Simulation summary

compound; symmetry; system; functional; remark; electron affinity [eV]; measured
rhombohedral elemental bismuth; R-3m; (11-20)-oriented surface, 6.9 Å film; PBE; -; 4.3; -
Bi3SbTe4Se2; -; 2D form; LDA; -; 4.8; -
brizziite (sodium metaantimonate); -; (11-20)-oriented surface, 10.7 Å film; PBEsol; -; 4.9; -
chalcopyrite silver aluminum diselenide; -; (110)-oriented surface, 10.7 Å film; PBE; -; 4.1; -
InAlN2; Pmc21; (010) surface, 11.6 Å film; PBE0@PBE; -; 3.7; -
CsCl-type CsI; Pm-3m; (110) surface, 16.5 Å film; PBEsol; -; 1.7; CsI (Pm-3m): electron affinity 0.1 eV
tetragonal GaIn2P3; I-4m2; (100)-oriented surface, 8.1 Å film; PBE+D3(BJ); -; 4.0; -
rhombohedral GeBi2Te4; R-3m; 2D form, 2 layers; r²SCAN+rVV10; -; 4.2; -
orthorhombic ordered Ge0.5Si0.5O2; Cmmm; (100)-oriented surface, 9.2 Å film; TPSS; -; 4.9; -
rhombohedral ordered Ga0.5Al0.5As0.5Sb0.5; R3m; (11-20)-oriented surface, 8.3 Å film; PBE0@PBE; -; 3.5; -
orthorhombic ordered W0.5Mo0.5O3; Pmc21; 2D form, 1 layer; PBE; doubtful; 7.7; -
pseudobrookite-type magnesium dititanate; -; (001)-oriented surface, 5.1 Å film; RPBE; -; 3.2; -
α-stannous oxide; P4/nmm; 2D form, 3 layers; PBE+D3; -; 3.6; SnO (P4/nmm): electron affinity 3.8 eV (printed film about 4 nm thick, UPS)
InI; Cmcm; sheet, 3 layers; r2SCAN; -; 3.1; -
BN; P-6m2; sheet, 3 layers; HSE06; -; 0.8; BN (cubic, F-43m): electron affinity -0.3 eV
monoclinic Bi3SbTe6; Pm; 2D form, 3 layers; r²SCAN+rVV10; doubtful; 4.5; -
polar orthorhombic zirconium oxide; -; (100)-oriented surface, 5.3 Å film; AM05; -; 3.3; ZrO2 (phase not stated): electron affinity 2.4 eV
CuAlTe2; I-42d; (110) surface, 10.8 Å film; PBE+D3(BJ); -; 4.1; -
monoclinic MoSeTe; Cm; 2D form, 2 layers; HSE06@PBE; doubtful; 3.8; -
rhombohedral ordered InTe0.5Se0.5; R3m; 2D form, 1 layer; PBE+D3(BJ); doubtful; 4.1; -
HfZrO4; Pmmn; (100) surface, 7.2 Å film; HSE06@PBE; -; 1.7; -
Al3P2As; Pmn21; (100) surface, 3.9 Å film; LDA; -; 3.9; -
2H-Si0.5Ge0.5; -; (10-10)-oriented surface, 16.9 Å film, hydrogen-capped; HSE06@PBE; -; 3.4; -
thortveitite (Sc2Si2O7); C2/m; (110) surface, 15.2 Å film; LDA; -; 3.5; -
trigonal ordered Sc0.5In0.25Al0.25N; P3m1; (11-20)-oriented surface, 5.2 Å film; HSEsol; -; 3.0; -
hexagonal K3P (tripotassium phosphide); P63/mmc; (0001)-oriented surface, 20.3 Å film; HSE06; -; 1.7; -
orthorhombic palladium disulfide; Pbca; 2D form, 2 layers; r2SCAN; -; 4.5; -
beta-tin(IV) nitride; -; (0001)-oriented surface, 8.6 Å film; PBEsol; -; 5.8; -
Sn2PtS3Se3; Cm; sheet, 1 layer; r2SCAN; doubtful; 4.7; -
orthorhombic SiCO4; C2221; (110)-oriented surface, 4.5 Å film; PBE; -; 2.2; -
tetragonal ordered Sn0.5Si0.5O2; P-421m; (001)-oriented surface, 11.9 Å film; vdW-DF-cx; -; 5.2; -
orthorhombic Pb2SnSe2Te; Immm; (100)-oriented surface, 4.3 Å film; WC; -; 3.4; -